Simulation summary

compound & case & method & remark & binding energy of the Mo 3d5/2 photoemission line (zero at the Fermi level, calibrated using one measured line) [eV] & Mo 3d5/2 binding energy shift relative to the substrate peak [eV] \\
\hline
Mo(110)-(2×1)-O (θ = 1/2, 3-fold hollow sites) & surface Mo atom (bonded to O and 10 Mo, and to O of the adsorbate; 1.1 Å below the adsorbate-free surface's top heavy atom) beside reacted 2,2,6,6-tetramethyl-3,5-heptanedione (enol) (split into C11H19O2 (on Mo) and H (on O)), coverage 0.55 per nm² & PBEsol ΔSCF on r²SCAN+rVV10 geometries & its lab check passed, but had no case like this; other products may be lower & 228.09 & 0.19 \\